- Cu4Rh2Ca (I4/mmm, No. 139): r2SCAN ρ × λ (worst axis) 13.0 ×10⁻¹⁶ Ω m², transport spin polarization 11 %
- Ga3Ru3Sc2 (Pmmm, No. 47): r2SCAN ρ × λ (worst axis) 19.5 ×10⁻¹⁶ Ω m²
- YFe2As2 (I4/mmm): r2SCAN ρ × λ (worst axis) 71.9 ×10⁻¹⁶ Ω m²
- Pd2TaMg (P4/mmm, No. 123): r2SCAN ρ × λ (worst axis) 12.2 ×10⁻¹⁶ Ω m²
- Pd2La5Ge2 (Cmce, No. 64): r2SCAN ρ × λ (worst axis) 38.7 ×10⁻¹⁶ Ω m²
- Mo5V6Nb (Cmmm, No. 65): r2SCAN ρ × λ (worst axis) 7.80 ×10⁻¹⁶ Ω m²
- Sr6Ag3Au (P21/m): r2SCAN ρ × λ (worst axis) 43.1 ×10⁻¹⁶ Ω m²
- Ni8Zr3Mg (R3m, No. 160): r2SCAN ρ × λ (worst axis) 31.2 ×10⁻¹⁶ Ω m²
- ordered Sn3AsTe0.5S1.5 (C2/m, No. 12): r²SCAN+rVV10 ρ × λ (worst axis) 37.8 ×10⁻¹⁶ Ω m²
- Zn3Pd3Mg (R-3m, No. 166): r2SCAN ρ × λ (worst axis) 13.3 ×10⁻¹⁶ Ω m²
- Pt7Y3Si4 (C2/m, No. 12): r2SCAN ρ × λ (worst axis) 38.9 ×10⁻¹⁶ Ω m²
- Nb5Ru10AlB4 (P4/m): r2SCAN ρ × λ (worst axis) 52.1 ×10⁻¹⁶ Ω m²
- NbNiIr (P63/mmc): r2SCAN ρ × λ (worst axis) 41.2 ×10⁻¹⁶ Ω m²
- V3W3Sn2 (R32): r2SCAN ρ × λ (worst axis) 20.3 ×10⁻¹⁶ Ω m²
- Zr3AuZn3 (Imm2): r2SCAN ρ × λ (worst axis) 59.6 ×10⁻¹⁶ Ω m², transport spin polarization 26 %
- Ta3AsS3 (P63/m, No. 176): r2SCAN ρ × λ (worst axis) 97.4 ×10⁻¹⁶ Ω m²
- ordered SrMg2.5Zn2.5 (Pmmm, No. 47): r2SCAN ρ × λ (worst axis) 17.1 ×10⁻¹⁶ Ω m²
- In (P63/mmc, No. 194): r2SCAN ρ × λ (worst axis) 8.95 ×10⁻¹⁶ Ω m²
- AlZn4Ag5 (P4/mmm, No. 123): r2SCAN ρ × λ (worst axis) 11.8 ×10⁻¹⁶ Ω m²
- SnGa2Ag9 (P4/mmm, No. 123): r2SCAN ρ × λ (worst axis) 12.4 ×10⁻¹⁶ Ω m²
- Pt5Zn4In (P4/mmm): r2SCAN ρ × λ (worst axis) 15.3 ×10⁻¹⁶ Ω m²
- ZnZr2Hf (P4/mmm, No. 123): r2SCAN ρ × λ (worst axis) 18.3 ×10⁻¹⁶ Ω m²
- BiPd7Sb2 (I4/mmm, No. 139): r2SCAN ρ × λ (worst axis) 25.9 ×10⁻¹⁶ Ω m²
- IrCeSi3 (I4mm, No. 107): r2SCAN ρ × λ (worst axis) 38.4 ×10⁻¹⁶ Ω m²
- Al6ZnRu5 (Immm, No. 71): r2SCAN ρ × λ (worst axis) 27.2 ×10⁻¹⁶ Ω m²
- AlMnPt2 (P4/mmm, No. 123): r2SCAN ρ × λ (worst axis) 26.8 ×10⁻¹⁶ Ω m²
- GaY5Te5 (C2/m, No. 12): r²SCAN+rVV10 ρ × λ (worst axis) 176 ×10⁻¹⁶ Ω m²
- Ti6Pd5Sb (Cmmm): r2SCAN ρ × λ (worst axis) 17.9 ×10⁻¹⁶ Ω m²
- CuPtRhMn (Pmmm, No. 47): r2SCAN ρ × λ (worst axis) 15.3 ×10⁻¹⁶ Ω m²
- AuPd4Y2Ge3 (P-4m2, No. 115): r2SCAN ρ × λ (worst axis) 24.2 ×10⁻¹⁶ Ω m²
- Ga4Ti8C3N (P-3m1, No. 164): r2SCAN ρ × λ (worst axis) 83.5 ×10⁻¹⁶ Ω m²
- MgRh2Pt8 (C2/m): r2SCAN ρ × λ (worst axis) 12.3 ×10⁻¹⁶ Ω m², transport spin polarization 1 %